DFT results

Experiment gives Ta3AlC2 (P63/mmc) a density of 12.2 g/cm³ (theoretical density from lattice parameters). According to r²SCAN, Ta$_{3}$AlC$_{2}$ MAX phase has a mass density of 12.45 g/cm3, an energy above the convex hull of competing phases of -15 meV/atom, a cohesive energy of 7.77 eV/atom and a density of states at the Fermi level of 0.07 per eV per atom.
According to r²SCAN, barium gallium oxide (Ba$_{4}$GaO) in P2$_{1}$/m has a mass density of 4.23 g/cm3, an energy above the convex hull of competing phases of 37 meV/atom, a cohesive energy of 3.36 eV/atom and a density of states at the Fermi level of 0.17 per eV per atom.
According to r2SCAN+rVV10, lanthanum gold antimonide (LaAuSb$_{2}$) in P4/nmm has a mass density of 9.21 g/cm3, a cohesive energy of 4.25 eV/atom and a density of states at the Fermi level of 0.25 per eV per atom.
At the r2SCAN+rVV10 level, Mg$_{3}$TeSe$_{2}$ in Cmc2$_{1}$ shows a mass density of 3.51 g/cm3, an energy above the convex hull of competing phases of 20 meV/atom and a cohesive energy of 3.53 eV/atom.